Calculated properties

formula, system, method, remark, "common logarithm of the net per-site reaction rate in s⁻¹ at 150 °C, competition from other reactions ignored", "common logarithm of the net per-site reaction rate in s⁻¹ at 250 °C, competition from other reactions ignored", "common logarithm of the net per-site reaction rate in s⁻¹ at 350 °C, competition from other reactions ignored"
amorphous SiO₂ with 4.1 OH per 100 Å² of surface, "reaction O-H* + Mo(PhEt)2 → O-Mo(PhEt)(PhEt·H)* (Mo(PhEt)2 = bis(ethylbenzene)molybdenum) at a full inhibitor layer of butylphosphonic acid (bound by BuPO3H2 + OH* → PC4H10O3* + H2O; 3.4 per nm²), less one molecule per cell,, surface cell area 1.45 nm², p = 10 Pa", transition-state theory on HSE06-D3(BJ)//r2SCAN+rVV10, not checked against measurements; a spectator ligand has slipped on or left its metal; an unconfirmed saddle; one patch of a glass that a learned potential made; the slab has a lower form; with estimated vibrations, -30.3, -24.9, -21.2